Computed values

With r²SCAN+rVV10, we obtain for CdZnSe2 [P-4m2] a formation energy of -0.76 eV/atom. Calculations on SrSiH [Cmcm] with r²SCAN yield a density of 3.22 g/cm³, an energy above competing phases of 64 meV/atom and a states at Fermi level of 0.23 per eV per atom. With r²SCAN, we obtain for Rb5TaCu2P4 [P21/c] a volume of 30.8 Å³/atom. With r²SCAN, we obtain for CsIn3GaAs2 [Imm2] a volume of 31.8 Å³/atom. With r²SCAN+rVV10, we obtain for Ga7As5Se2I2 [Imm2] (remark: or more) a hole mass in the heaviest direction of 50 mₑ. With HSE06, we obtain for AlPS4 [P-42c] a calculated band gap of 3.55 eV. With Boltzmann equation in PET-MAD, on a structure that the potential relaxed and DFT didn't, we obtain for ordered Ba2Hg0.5Zn0.5As2 [I222] (temperature: 300) a share of the lattice thermal conductivity that is tunnelling between modes at 300 K by the Boltzmann equation in a learned potential of 23 %, a share of the heat-carrying phonons' scattering that is by four-phonon collisions at 300 K by the Boltzmann equation in a learned potential of 7 % and a free path beyond which half of the heat is carried at 300 K by the Boltzmann equation in a learned potential of 14.2 nm. With r²SCAN+rVV10, we obtain for BaIr2 [Fd-3m] a volume of 20.1 Å³/atom. Calculations on Hg3PbBi4 [Im-3m] with PBE yield a volume of 29.2 Å³/atom. With r²SCAN+rVV10, from the Fermi surface, we obtain for NaAl5Ge [I4/mmm] a mean plasma frequency of 6.07 eV. With r²SCAN, we obtain for InSnF3 [C2/m] a volume of 20.9 Å³/atom. Calculations on TeBr2Cl2 [C2/c] with r²SCAN+rVV10 yield a volume of 31.5 Å³/atom. Experiment gives TlReO4 (phase not stated) a density of 6.89 g/cm³. Calculations on TlReO4 [P-4] with r²SCAN yield a density of 6.63 g/cm³, an energy above competing phases of 16 meV/atom and a cohesive energy of 5.14 eV/atom. Calculations on La3PbC [Pm-3m] with linear response in r²SCAN yield an electron-phonon coupling λ of 0.75. Calculations on AcP [Fm-3m] with HSE06 yield a calculated band gap of 0.54 eV. With r²SCAN+rVV10, we obtain for Lu2SbO2 [I4/mmm] a calculated band gap of 0.00 eV.